VWFe2 (space group P4/mmm) / PET-OMat-S (machine-learned potential) (remark: without LO-TO splitting) / highest phonon wavenumber at q = 0 (without LO–TO splitting) 273 cm-1
orthorhombic Ba5SSe4 (space group Immm) / GGA-PBEsol (remark: without LO-TO splitting) / highest phonon wavenumber at q = 0 (without LO–TO splitting) 191 cm-1
monoclinic Ag8Au3 (space group C2/m) / SevenNet-l3i5 (machine-learned potential) (remark: without LO-TO splitting) / highest phonon wavenumber at q = 0 (without LO–TO splitting) 147 cm-1
Ra2LaOsO6 (space group Fm-3m) / GGA-PBEsol (remark: not the ground state; without LO-TO splitting) / highest phonon wavenumber at q = 0 (without LO–TO splitting) 746 cm-1
RhGaSe3 (space group P21/m) / rVV10 (remark: without LO-TO splitting) / highest phonon wavenumber at q = 0 (without LO–TO splitting) 263 cm-1
rhombohedral Ga2Ag2Mg2Ba (space group R-3m) / PET-OMat-S (machine-learned potential) (remark: without LO-TO splitting) / highest phonon wavenumber at q = 0 (without LO–TO splitting) 257 cm-1
tetragonal AuTiZr2 (space group P4/mmm) / PET-OMAD-S (machine-learned potential) (remark: without LO-TO splitting) / highest phonon wavenumber at q = 0 (without LO–TO splitting) 239 cm-1
trigonal Mo4W2Nb3 (space group P-3m1) / GGA-PBEsol (remark: without LO-TO splitting) / highest phonon wavenumber at q = 0 (without LO–TO splitting) 258 cm-1